PET-MAD-S 1.6+D3(BJ) (machine-learned potential) gives Cs4MgCdSn2 [C2/m] a shear modulus (Hill average) of 5.01 GPa, a Young's modulus (Hill average) of 13.00 GPa, a Poisson's ratio (Hill average) of 0.298, a longitudinal speed of sound in a polycrystal of 2.060 km/s, a transverse speed of sound in a polycrystal of 1.105 km/s and an elastic Debye temperature of 102.6 K.
PBEsol predicts that LiBi2NbSe6 [C2/m] (remark: doubtful: the gap is so narrow that the bands may be inverted) has a mean electron mass of 0.28 electron masses.
r²SCAN gives Al2W2O7 [C2/m] (P = 10 GPa) a longest distance from Al to its first shell of neighbours of 1.819 Å and a change in volume of -7.162 %.
HSE06 gives Rh3CoCu6Al2 [Cm] a density of states within about 0.4 eV of the Fermi level of 0.246 states/eV per atom, a spin polarisation near the Fermi level of -7.19 % and a largest spin moment on one atom of 2.497 μB.
PBEsol gives PrCO [C2/m] (same cell size and shape as LaCO) a density of states within about 0.2 eV of the Fermi level of 2.005 states/eV per atom, a spin polarisation near the Fermi level of 100 % and a largest spin moment on one atom of 1.870 μB.
HSE06 predicts that cubic potassium niobium oxide has a lattice constant a of 3.981 Å, a density of 4.737 g/cm³, a mean distance to the nearest neighbour of 2.155 Å, a shortest distance from K to its first shell of neighbours of 2.815 Å and a longest distance from K to its first shell of neighbours of 2.815 Å. Measurements on KNbO3 (Pm-3m) find a = 4.022 Å (cubic, phase above 435 C) and a density of 4.634 g/cm³ (cubic perovskite, calculated from crystal structure).
PET-OMat-S (machine-learned potential) predicts that Co2Ag2CuIr [C2/m] (remark: without LO-TO splitting) has a top optical phonon of 247 cm⁻¹.
PBEsol gives TaNb11 [Immm] ((010) biaxial strain, ε = -1%) a density of states within about 0.4 eV of the Fermi level of 1.386 states/eV per atom, an energy relative to the unstrained cell of 1.857 meV/atom and a mean in-plane stress, positive in tension of -1.590 GPa.
HSE06 gives UIr3B2 [P6/mmm] (+1.5% uniaxial deformation along [0001]) a density of states within about 0.2 eV of the Fermi level of 0.211 states/eV per atom, a spin polarisation near the Fermi level of 1.45 %, a largest spin moment on one atom of 2.031 μB, an energy relative to the unstrained cell of 3.346 meV/atom and a uniaxial stress, positive in tension of 5.253 GPa.
OFR2 predicts that CeAu4ZnGa [P4_2/mmc] has a density of states within about 0.4 eV of the Fermi level of 0.972 states/eV per atom, a spin polarisation near the Fermi level of 54.24 % and a largest spin moment on one atom of 0.754 μB.
PBEsol gives CoFe [Cmme] a density of states within about 0.2 eV of the Fermi level of 1.136 states/eV per atom, a mean Fermi velocity of 2.703 10⁵ m/s, a spin polarisation near the Fermi level of -58.86 % and a largest spin moment on one atom of 2.414 μB. Experimentally, Fe0.5Co0.5 (B2, Pm-3m) has an ordered moment of 3 μB (for Fe, ordered alloy, approximate value, polarised neutron diffraction).
r²SCAN gives Ca2AuO2I [R-3m] ((10-10) biaxial strain, ε = +0.75%) a median energy of the optical transitions of 6.997 eV, an energy relative to the unstrained cell of 0.644 meV/atom and a mean in-plane stress, positive in tension of 0.767 GPa.
SevenNet-l3i5 (machine-learned potential) predicts that Ba2TiNbO6 [P4/mmm] has an energy of formation of -2.93 eV per atom.
PBEsol gives Mn4Fe2PbSi [P-4m2] (remark: doubtful) a volume of 12.1 Å³ per atom.
MACE-MPA-0+D3(BJ) (machine-learned potential) gives SnIBr2 [C2/m] ((001) biaxial strain, ε = -2%) an energy relative to the unstrained cell of 2.285 meV/atom and a mean in-plane stress, positive in tension of -0.463 GPa.
r²SCAN predicts that Ca7Bi3O2 [I4/mmm] has a bulk modulus of 44 GPa.
PET-MAD-S 1.6 (machine-learned potential) predicts that BaGe2Te3 [P-3m1] has a lowest optical phonon at the zone centre (negative if imaginary) of -84.89 cm⁻¹.
r²SCAN predicts that Sr2PtH4 [I4/mmm] has a mean electron mass of 0.39 electron masses.
PBEsol gives BeHg3Se2Te2 [Pmm2] a reflectance at 589 nm of 35.60 %, a refractive index at 589 nm of 3.536, a refractive index at 193 nm of 1.629 and an extinction coefficient at 193 nm of 2.171.
r²SCAN gives Ti3Sn [Pm-3m] (+1.6% (001) biaxial strain, out-of-plane dimension fixed) a mean distance to the nearest neighbour of 2.961 Å, a shortest distance from Ti to its first shell of neighbours of 2.961 Å and a longest distance from Ti to its first shell of neighbours of 2.985 Å.
HSE06 gives BaGa2B2O7 [Cmcm] ((001) biaxial strain, ε = -1.5%) a computed band gap of 6.02 eV.
r2SCAN+D3(BJ) gives BaCuTeO6 [P-31m] a density of states within about 0.4 eV of the Fermi level of 0.418 states/eV per atom.
SevenNet-l3i5 (machine-learned potential) gives MgCd5S5Se [P3m1] an energy of formation of -0.76 eV per atom.
r2SCAN+D3(BJ) predicts that diphosphorus trisulfide [P2_1/c] has a density of 2.336 g/cm³, a mean distance to the nearest neighbour of 2.117 Å, a lattice constant a of 4.375 Å, a lattice constant b of 9.580 Å, a lattice constant c of 11.54 Å and a β of the conventional cell of 111.7 °.